DFT results

Task: estimate the r2SCAN meta-GGA result for V3Mn (space group No. 63).
Answer: λ at the reflectance dip 460 nm and R at the reflectance dip 52 %

Q: What does r²SCAN+rVV10 give for C12H12N2O3S (space group No. 2)?
A: The electron density-of-states effective mass is 14 m_e, the CB effective density of states at 300 K is 1.3e+21 per cm³, the ΔE to next CB is 0.00 eV, the effective mass of holes is 6.9 m_e, the effective hole mass for density of states calculations is 5.6 m_e and the effective density of states for holes at T = 300 K is 3.4e+20 per cm³.

Task: estimate the r2SCAN meta-GGA result for Li4Ge9O20 (space group C2).
Answer: nearest-neighbour Ge–O distance 1.73 angstrom and nearest-neighbour Li–O distance 1.90 angstrom

Q: What does r²SCAN+rVV10 give for Rb2AgPbCl6 (space group No. 14)?
A: The ρλ along the worst axis is 73.9 ×10⁻¹⁶ Ω m².